Formula & Space group & Method & Remark & ΔH$_{f}$ [eV/atom] \\
\hline
Fe$_{5}$Ga & Cmmm & MS-PBEl & doubtful: it includes the strain energy of another functional's geometry & -0.1 \\
ScNb$_{2}$B$_{6}$ & P6/mmm & LDA & - & -0.9 \\
Zn$_{3}$SSe$_{2}$ & P31m & r²SCAN & - & -0.9 \\
MgSm3Y2 & P4/mmm & PBEsol & - & 0.0 \\
RuNi$_{3}$Si$_{2}$ & P4mm & MS2 & - & -0.4 \\
Ni$_{5}$SiAs & P4/mmm & optB86b-vdW & - & -0.3 \\
CsNa$_{2}$BiF$_{6}$ & R3 & r²SCAN & - & -2.8 \\
Rb$_{5}$InC$_{2}$O$_{6}$F$_{2}$ & Pm & SevenNet-l3i5 (machine-learned potential) & - & -1.9 \\
RhCoPd$_{2}$As$_{2}$ & P$\bar{4}$m2 & HSE06 & - & -0.5 \\
SnSi$_{6}$C & Pm & PET-OMat-S (machine-learned potential) & - & 0.2 \\
Zr$_{2}$Ge & I4/mcm & mBEEF & - & -0.8 \\
ReAlSn & P4/nmm & AM05 & doubtful: it includes the strain energy of another functional's geometry & 0.0 \\
CoNiCuAl3 & P3m1 & r²SCAN & - & -0.5 \\
SrIrNi & Imma & SevenNet-0 (machine-learned potential) & - & -0.1 \\
Ta$_{2}$NbB$_{4}$ & Immm & r²SCAN & - & -0.8 \\
Hf2TaN & Cmmm & optB86b-vdW & - & -0.9 \\
Tl$_{2}$Ag$_{2}$SeTe & P$\bar{6}$m2 & SCAN+rVV10 & - & -0.2 \\
TaNbC2 & Pmmn & HSE06 & doubtful: it includes the strain energy of another functional's geometry & -0.7 \\
Cu$_{4}$SnP$_{10}$ & R3m & r²SCAN & - & -0.2 \\
CsRb$_{2}$MgI$_{5}$ & Immm & r2SCAN+D3(BJ)-ATM & - & -1.8 \\
KLu$_{2}$FeO$_{6}$ & R$\bar{3}$ & r²SCAN & - & -2.5 \\
K$_{3}$TlIn$_{2}$I$_{6}$ & Cm & PBEsol & - & -1.1 \\
MgPt$_{2}$In & Pmm2 & PBEsol & - & -0.6 \\
AgSO4 & I-4 & MACE-MPA-0 (machine-learned potential) & doubtful: it relaxed to a cell whose proportions differ from the given one's by over 8% & -1.1 \\